Within HSE, iodine-site tellurium (next to 2 Ca and 1 Sr) in a sheet of CaSr2I6 (on 1 of 18 sublattice sites) is found to have a computed largest eigenvalue gap in the neighborhood of the Fermi level of 2.691 eV, a computed highest occupied to lowest unoccupied eigenvalue gap of 1.693 eV, a net magnetic moment of the simulation cell (spin only) of 1 μB and a largest atomic spin magnetic moment of 0.601 μB.
The (010) surface of TiIr2 (Cmmm) (5.9 Å film) was studied in optB88-vdW (remark: doubtful: it includes the strain energy of another functional's geometry), where its specific surface energy equals 3.4 J/m2.